DFT results

amorphous In2O3, interstitial N, mean over sites by DFT-r2SCAN (remark: the same calculation in HSE06 failed its lab check; a learned potential made the glass) -> transition level above valence band (-1/-3) 1.78 eV
amorphous Hf39Zr36La25 oxynitride with 6% N by r²SCAN+rVV10 (remark: a learned potential made the glass) -> Cahill-Pohl minimum thermal conductivity at 300 K 0.86 W/(m K), Cahill-Pohl minimum thermal conductivity at high temperature 0.95 W/(m K), longitudinal speed of sound 4.86 km/s, transverse speed of sound 2.47 km/s
amorphous Hf17.5Y7.3Al6.2La5.5O63.5 by r²SCAN+rVV10 (remark: a learned potential made the glass) -> harmonic heat capacity (500 K) 0.391 J/(g K), harmonic heat capacity (600 K) 0.403 J/(g K)
amorphous La23.1Si8.3Al4.2Zr2.3O62.1 by r²SCAN+rVV10 (remark: a learned potential made the glass) -> density 5.32 g/cm³
amorphous Zr60Ir34Ti6 by DFT-r2SCAN (remark: a learned potential made the glass) -> density 10.295 g/cm³, mean coordination 12.29, mean bond length 3.048 Å, formation energy -0.631 eV/atom
amorphous Si:H (88 at.% Si and 12 at.% H, 2.258 g/cm3) by r²SCAN with HSE06's shift (remark: a learned potential made the glass; this method failed a lab check: refractive index) -> refractive index at 633 nm 4.187
amorphous ZrO2, Ge_Zr center, mean of the individual site values by DFT-r2SCAN (remark: the same calculation in HSE06 failed its lab check; a learned potential made the glass) -> transition level above valence band (+1/0) 0.25 eV, transition level above valence band (0/-1) 3.50 eV, transition level above valence band (-1/-2) 2.04 eV, transition level above valence band (0/-2) 2.77 eV
amorphous Si27.3Mg4.6Al3.5O64.5 by a learned potential -> density 2.290 g/cm³, number density 68.719 atoms/nm³, mean coordination of the cations 4.078
amorphous Ga2O3, Ca_Ga center by DFT-HSE06 (remark: this method missed its lab check; a learned potential made the glass) -> standard deviation over sites of the vertical level above valence band (charge 0 to -1) 0.39 eV
amorphous In17Sn10.8Zr8.3O63.8 by r²SCAN+rVV10 (remark: a learned potential made the glass; this method failed its lab check; its conductivities tend to be low) -> Allen-Feldman thermal conductivity at 300 K 0.874 W/(m K), thermal diffusivity at 300 K 0.348 mm²/s
amorphous Al17Si11.3Y9.4O62.3 by r²SCAN+rVV10 (remark: a learned potential made the glass; this method failed its lab check; its conductivities tend to be low) -> Allen-Feldman thermal conductivity (600 K) 1.12 W/(m K)
amorphous Zr18.8Y17.4O63.8 by DFT-r2SCAN (remark: a learned potential made the glass) -> static dielectric constant 20.060